Calculated properties

## 2H-WS2 (P63/mmc), N on S's site next to a vacancy of S, 2H polytype, at the measured lattice, charge -1, C1 symmetry, local vibrational mode: the 3rd highest of 4
PBEsol results
harmonic wavenumber: 546 cm-1

## AlH3(N(CH3)3) adsorbed on Rh(111) precovered with 1.3 hfac per nm², 1.57 nm² cell, hfac: hexafluoroacetylacetonate
rev-vdW-DF2 results
remark: it may split as it lands
net Bader charge on the adsorbate: 1.31 e
work function change on adsorption: -1.26 eV
highest harmonic wavenumber of the adsorbate: 3055 cm-1

## amorphous Al2O3 with 7.2 OH per nm², surface Al atom (bonded to 5 O, and to O of the adsorbate; 1.9 Å below the adsorbate-free surface's top heavy atom) beside intact adsorbed SiPh(OMe)3, coverage 0.45 per nm²
HSE06 ΔSCF on r²SCAN+rVV10 geometries results
remark: its lab check passed, but had no case like this; one small patch, and a learned potential made the glass; the surface is metastable, as it has a lower form; its calibration, in a metal, may not carry over
core-level Al 2p3/2 binding energy (from the vacuum level of the adsorbate-free surface, calibrated to one measured line): 79.95 eV

## monoclinic HfO2 (P21/c), Si on Hf's site next to W on Hf's site, charge -2, spin 1, about C1 symmetry, nucleus: O with 1 Si at 1.70 Å and 2 Hf at 2.13 to 2.15 Å, 4.6 Å from the atom with the most spin
HSE06 results
remark: may be spin-contaminated
principal ¹⁷O hyperfine value (smallest in size): 12.2 MHz
principal ¹⁷O hyperfine value (middle in size): 12.6 MHz
principal ¹⁷O hyperfine value (largest in size): 24.7 MHz
core-polarization part of the isotropic ¹⁷O hyperfine coupling: -2.93 MHz

## water-induced Si–Si bond scission in the Si(SiH3)(OH)2-SiH3 cluster model of silicon in aqueous solution, no further explicit solvent waters, etchant at 1 M, direct pathway, no adduct
ωB97M-V/C-PCM//B3LYP-D4 results
remark: this method missed its lab check
Gibbs energy of the reactant complex relative to the separated reactants (25 °C): 4.7 kJ/mol
Gibbs energy of the transition state relative to the separated reactants (Si-O forms, Si-Si breaks and H transfer, 25 °C): 138.8 kJ/mol
Gibbs energy of the product complex relative to the separated reactants (25 °C): -103.1 kJ/mol

## cubic Sc2O3 (Ia-3), Al on Sc's site next to a vacancy of Sc, in its lowest form at each charge
r2SCAN results
remark: the pair may not be bound; its two charges lie on unlike sites or axes; not checked against measurements
transition level above valence band (0/-3): 1.15 eV
pressure coefficient of the transition level's height above the valence band (0/-3): 14 meV/GPa
pressure coefficient of the transition level's depth below the conduction band (0/-3): -6 meV/GPa

## hydroxylated α-cristobalite SiO2(101) (single silanols, 4.9 OH/nm²), band of the bend of OH bonded to Ru (one mode per cell) at the reacting site after the step O-Ru(C5H5)* + H2O → O-Ru(OH)* + CpH (earlier: RuCp2 binds at O-H and loses Cp as CpH), simulation cell of 1.6 nm²
rev-vdW-DF2 results
remark: not checked against measurements; the product may have lower forms
infrared intensity (per cell, field normal to the surface): 43 km/mol

## N diffusion along the Σ5 (210)[001] symmetric tilt grain boundary in fcc Cu
r2SCAN results
remark: this method missed its lab check
activation energy including any defect formation (along [001]): 0.46 eV
activation energy including any defect formation (along [1-20]): 0.70 eV
activation energy in the easiest direction minus the bulk's: -0.62 eV
activation energy in the easiest direction minus the bulk's, plus the segregation energy: -1.39 eV

## amorphous Ga-Zn-O with Ga:Zn = 2:1, Ga atom (bonded to 4 O; 3.28 Å from the defect) at interstitial H (charge -1; as H on metal; nearest metals Zn at 1.7 Å, Zn at 1.7 Å, Ga at 2.5 Å, Ga at 3.1 Å and Ga at 3.3 Å)
HSE06 on r²SCAN geometries results
remark: such values missed their lab check; a learned potential made the glass; usually not the lowest form at this charge; includes a lasting rearrangement of the glass
quadrupole coupling C_Q of ⁷¹Ga: 5.8 MHz

## cubic O3Y2 (Ia-3), F_O, total spin moment of 1 μB in the 0 charge state and 0 μB in the -1 charge state, with a metastable structure in the 0 charge state
HISS results
remark: it has rearranged away from the named sites; this method missed its lab check
transition level above valence band (0/-1): 5.35 eV
transition level below conduction band (0/-1): 1.07 eV

## AlN(10-10) with one F on each top Al and one H on each top N, after 2.2 N per nm² are each replaced by 3 F, cell area 0.93 nm²
rev-vdW-DF2//r²SCAN+rVV10 results
remark: a rebuilt layer, which a real surface needn't reach
shift of the vacuum level from the unmodified surface (against the potential deep in the slab): 0.27 eV

## cubic AlCo (Pm-3m), pure shear stress on the (110) plane in the [1-11] direction
r2SCAN results
remark: run without spin, though a magnetic state lies lower at the highest stress
true shear stress (at 21% shear strain): 15.8 GPa
true shear stress (at 24.5% shear strain): 16.2 GPa
true shear stress (at 28% shear strain): 16.0 GPa
true shear stress (at 31.5% shear strain): 15.4 GPa